First-principles data

Compound, Space group, Method, Result
orthorhombic Al2Pd8Sb, No. 44, r²SCAN, heat of formation -0.55 eV per atom
orthorhombic Mo8V3Ta, No. 65, r²SCAN, D(EF) with spin-orbit interaction 0.57 per eV per atom
orthorhombic Zn2AgBa, No. 59, r²SCAN, wavelength of the dip in reflectivity 420 nm; reflectivity at the dip wavelength 38 %
orthorhombic gallium tantalate, No. 60, r²SCAN, average volume per atom 10.6 A^3/atom
rhombohedral CuNi4Co2, No. 166, r²SCAN, m(Co) 2.00 Bohr magnetons
orthorhombic GaCuTi, No. 63, r²SCAN, reflectance at a wavelength of 450 nm 53 %; reflectance at a wavelength of 550 nm 54 %; reflectance at a wavelength of 633 nm 55 %; reflectance at a wavelength of 650 nm 54 %
trigonal ZnCuAgF6, No. 163, r²SCAN, conduction-band effective mass 13.00 mₑ
monoclinic SnAu6Mg2, No. 12, r²SCAN, average volume per atom 18.1 A^3/atom
monoclinic AgLuRaS3, No. 12, r2SCAN + SOC, spin splitting of the valence band 0.00 meV; valence-band spin-splitting constant 0.00 eV Å; spin-orbit-induced spin splitting in the conduction band 0.00 meV; conduction-band spin-splitting constant α 0.00 eV Å
Ba2VS3F2, Pnma, r²SCAN, unsigned quadrupole coupling constant (QCC) of V 2.53 MHz; frequency of the uppermost V NQR line 0.527 MHz; fluorine electric field gradient (Vzz) -0.33 ×10²¹ V/m²; η of the EFG at F 0.86
rhombohedral cobalt perchlorate, No. 148, r2SCAN+rVV10, B0 25 GPa
monoclinic TaTl2RbBr8, No. 10, r2SCAN+rVV10, calculated Eg 1.25 eV
monoclinic AgPd4Sb, No. 12, r²SCAN, calculated electronic band gap Eg with SOC included 0.00 eV
C6H9ClINO, P21/c, r2SCAN+rVV10, heat of formation -0.29 eV per atom
tetragonal OsK2RbO4, No. 119, HSE06, calculated smallest valence-to-conduction band separation at the same k-point 1.76 eV
Ti6Sb2N, P-3m1, r²SCAN, ε′(633 nm) -3.5; imaginary part of the relative permittivity at 633 nm 19
rhombohedral Bi3Ba8SbBr4, No. 166, r2SCAN+rVV10, energy above the convex hull 45 meV atom⁻¹; atomisation energy per atom 3.86 eV per atom; volumetric mass density 5.34 g/cm3; formation energy per atom including spin-orbit coupling -1.719 eV per atom
monoclinic Pd3NiTiZrHfAs4, No. 6, r²SCAN, hafnium electric field gradient (Vzz) 11.0 ×10²¹ V/m²; η of the EFG at Hf 0.97; unsigned quadrupole coupling constant (QCC) of Hf 897 MHz; frequency of the uppermost Hf NQR line 173 MHz; zirconium electric field gradient (Vzz) -2.67 ×10²¹ V/m²; η of the EFG at Zr 0.02
tetragonal AgPd3Sc4, No. 123, r²SCAN, elastic stiffness constant C11 160 GPa; elastic stiffness constant C12 94.2 GPa; elastic stiffness constant C13 82.3 GPa; elastic stiffness constant C33 168 GPa; elastic stiffness constant C44 41.5 GPa; elastic stiffness constant C66 42.6 GPa
tetragonal Bi2SnBa7O2, No. 139, HSE06, calculated Eg 0.17 eV
Zr3TeBr7, P3m1, r2SCAN+rVV10, conduction-band effective mass 6.80 mₑ
Ba2YCu2F11, P32, r2SCAN shifted to the HSE06 gap, long-wavelength refractive index 1.51; high-frequency dielectric constant 2.28; index of refraction n for 589 nm light 1.52; optical anisotropy Δn in the long-wavelength limit 0.015; optical birefringence at 589 nm 0.015; Abbe number 82
orthorhombic Ce2LiRbS4, No. 63, r2SCAN+rVV10, electron effective mass mn* (density of states) 1.1 mₑ; effective density of states for electrons at T = 300 K 3e+19 per cm³; CB1–CB2 separation within the CBM spin channel 0.00 eV; hole density-of-states effective mass 29 mₑ; effective DOS Nv (T = 300 K) 3.9e+21 per cm³; valence-band separation Ev1 − Ev2 within the VBM spin channel 0.00 eV
orthorhombic Ge2BF7, No. 62, r2SCAN+rVV10, Ge 4s electron count per atom (filled states) 1.7; occupied Ge 4s band center relative to the valence band maximum -3.45 eV; Ge 4p electron count per atom (filled states) 0.9; occupied Ge 4p band center relative to the valence band maximum -3.40 eV; B 2p electron count per atom (filled states) 0.8; occupied B 2p band center relative to the valence band maximum -5.84 eV